{"compound": "gas-phase reaction SeH(OSiMe3) → SeH + OSiMe3", "method": "PBE0-D3(BJ)", "Se-O bond length to the leaving ligand in the reactant [Å]": 1.792, "total Mayer-Wiberg bond order to the leaving ligand": 0.88, "reciprocal of the compliance constant of the bond that breaks [N/m]": 357, "q_Bader(LG), reactant (LG = leaving group) [e]": -0.48, "vertical electronic dissociation energy (unrelaxed fragments) [kJ/mol]": 275}
{"compound": "α-cristobalite SiO2(101) with 4.9 single Si-OH groups per nm²", "system": "reaction O-WF5* + NH3 → O-WF4(NH2)* + HF (co-reactant's ligand exchange; following O-H* + WF6 → O-WF5* + HF; the grafted W is bonded to one O of the surface), 1.63 nm² slab cell", "method": "transition-state theory on r2SCAN+rVV10", "remark": "this method missed its lab check on barriers; a higher saddle may lie on the way; a lower path may exist; the products lie above the transition state", "log10 of the gas-surface reaction rate in s⁻¹ per free site at a reactant gas pressure of 1 Torr and 100 °C": -4.1, "log10 of the gas-surface reaction rate in s⁻¹ per free site at a reactant gas pressure of 1 Torr and 200 °C": -3.1, "log10 of the gas-surface reaction rate in s⁻¹ per free site at a reactant gas pressure of 1 Torr and 300 °C": -2.4, "log10 of the gas-surface reaction rate in s⁻¹ per free site at a reactant gas pressure of 1 Torr and 400 °C": -1.8, "log10 of the rate constant in s⁻¹ from the adsorbed state at 100 °C": -2.2, "log10 of the rate constant in s⁻¹ from the adsorbed state at 200 °C": 1.0}
{"compound": "bare Mo(110) slab", "system": "one impact of a neutral 15 eV Ar atom, θi = 0° from the normal, aim point 0.1 Å off the topmost Mo, impact parameter b = 0.10 Å (top Mo) and 1.47 Å (Mo, 2.1 Å deep), T_slab = 0 K", "method": "PBEsol molecular dynamics", "remark": "not checked against measurements; one trajectory, not a mean", "maximum argon penetration past the outermost surface atom (negative if short of it) [Å]": -1.53, "greatest recoil energy of any of the slab's atoms [eV]": 8.93}
{"compound": "zirconium nitride", "space_group": "Fm-3m, cubic", "system": "fully relaxed (111)[11-2] shear deformation", "method": "DFT-r2SCAN", "remark": "past the first instability in r2SCAN", "d(Zr–N) of the most stretched bond at shear strain γ = 28% [Å]": 2.494, "d(Zr–N) of the most stretched bond at shear strain γ = 31.5% [Å]": 2.529, "d(Zr–N) of the most stretched bond at shear strain γ = 35% [Å]": 2.566, "d(Zr–N) of the most stretched bond at shear strain γ = 38.5% [Å]": 2.606, "d(Zr–N) of the most stretched bond at shear strain γ = 42% [Å]": 2.649, "d(Zr–N) of the most stretched bond at shear strain γ = 45.5% [Å]": 2.695}
{"compound": "isolated slab with 4 metal-atom layers built from bulk non-polar Pbcn HfO2 in the (110) orientation", "system": "top and bottom surfaces each with 3 H2O added per 39 Å², Miller indices of the 4.9 × 5.7 × 5.2 Å cell", "method": "LDA on r2SCAN+rVV10 geometries", "remark": "not checked against measurements; some molecules are loosely bound and turn easily; sensitive to the arrangement of H", "absolute value of the vacuum-level discontinuity across the film [eV]": 0.01}
{"compound": "bixbyite indium(III) oxide", "system": "F-F pair (F_O–F_i), charge +1, spin 1/2, about C1 symmetry, nucleus: F with 3 In at 2.16 to 2.31 Å, 1 O at 2.39 Å and 1 F at 2.41 Å, part of the defect, 2.39 Å from the atom with the most spin", "method": "DFT-HSE06", "spin-up minus spin-down electron count in the atom's Voronoi cell [electrons]": 0.030, "l = 1 component of the spin population in the atom's PAW sphere [electrons]": 0.031}
{"compound": "Al", "space_group": "Fm-3m", "system": "Zr migration by the vacancy mechanism, path: the lowest for long-range travel, on Al's site, paired with a vacancy of Al", "method": "RPBE", "diffusion energy barrier [eV]": 1.25}
{"compound": "splitting of a free SnI4 molecule into neutral SnI3 and I fragments", "method": "ωB97M-V//ωB97X-D3(BJ)", "remark": "not checked against measurements", "energy required to break the bond at T = 0 K [eV]": 2.20}